Ru (P63/mmc), decohesion at a (0001) layer of interstitial nitrogen atoms, 3.95 N atoms/nm² (1 per 4 primitive surface cells), charge-neutral supercell, cleaved between atomic layers 2.13 Å apart / RPBE on rescaled r²SCAN geometries (remark: not checked against measurements) / change in the work of rigid separation from the pure host value, per nitrogen atom: -1.94 eV / critical stress σc for rigid cleavage, estimated at the r²SCAN peak-stress opening: 32.5 GPa / relative change in peak traction compared with the pure crystal, estimated at the r2SCAN peak opening: -6.9 %
Al (Fm-3m), decohesion at a (111) layer of interstitial nitrogen atoms, 3.63 N atoms/nm² (1 per 4 primitive surface cells), charge-neutral supercell, cleaved between atomic layers 2.30 Å apart / r²SCAN+rVV10 on r²SCAN geometries (remark: not checked against measurements) / change in the work of rigid separation from the pure host value, per nitrogen atom: -0.28 eV / critical stress σc for rigid cleavage, estimated at the r²SCAN peak-stress opening: 14.9 GPa / relative change in peak traction compared with the pure crystal, estimated at the r2SCAN peak opening: 6.2 %
AlN (P63mc), cleavage through a sheet of interstitial N in the (10-10) plane, wurtzite structure, 1.62 N per nm² or 1 per 4 primitive cells of the plane, neutral cell, cut between atomic planes 1.79 Å apart, with Al and N outermost on both sides / PBEsol on rescaled r²SCAN geometries (remark: not checked against measurements) / change in the work of rigid separation from the pure host value, per nitrogen atom: -0.10 eV / critical stress σc for rigid cleavage, estimated at the r²SCAN peak-stress opening: 42.2 GPa / relative change in peak traction compared with the pure crystal, estimated at the r2SCAN peak opening: 0.2 %